* amorphous In-Ga-Zn-O (In:Ga:Zn = 3:2:1), In atom (bonded to 5 O and 1 H; to 6 O without the defect; 2.02 Å from the defect) at an O vacancy holding one H (charge +1; as H on metal; the missing O was bonded to 1 In, 1 Ga and 1 Zn; nearest metals Ga at 1.8 Å, In at 2.1 Å, Zn at 2.3 Å, Ga at 3.1 Å and In at 3.7 Å): r2SCAN (remark: not checked against measurements; a learned potential made the glass; without the cell's charged background, about 0.2 eV higher per unit of positive charge; with the core hole its sign may differ) initial-state chemical shift of the In 1s binding energy from its mean in the defect-free film 0.84 eV, initial-state contribution to the In 1s binding energy shift, referenced to the same atom with no defect present 0.58 eV
* a-InGaO (In:Ga = 3:1), In atom (bonded to 5 O and 1 H; to 5 O without the defect; 1.96 Å from the defect) at an O vacancy holding two H (charge +2; as one H on metal and a hydroxyl; the missing O was bonded to 3 In and 1 Ga; nearest metals Ga at 2.0 Å, In at 2.1 Å, In at 2.2 Å, In at 2.4 Å and In at 3.6 Å): r2SCAN (remark: not checked against measurements; a learned potential made the glass; without the cell's charged background, about 0.2 eV higher per unit of positive charge; with the core hole its sign may differ) initial-state chemical shift of the In 1s binding energy from its mean in the defect-free film 0.46 eV, initial-state contribution to the In 1s binding energy shift, referenced to the same atom with no defect present 0.23 eV